DFT results

ordered Mg₀.₅Zn₀.₅Se (P-4m2), As atom occupying a Se lattice site (As_Se), an ordered alloy | r2SCAN+rVV10 | distance from the As atom to its nearest neighbour, Se (charge +4) 2.42 Å | displacement of the As atom from the lattice site (charge +4) 1.85 Å | distance from the As atom to its nearest neighbour, Se (charge +2) 2.46 Å | displacement of the As atom from the lattice site (charge +2) 1.07 Å